Q: What does PET-MAD-S 1.6 (machine-learned potential) give for In2CaSi2 [P4mm, no. 99] (ε_biax = -1% in the (001) plane)?
A: The strain energy is 1.500 meV per atom and the half-trace of the in-plane stress tensor (compression negative) is -0.876 GPa.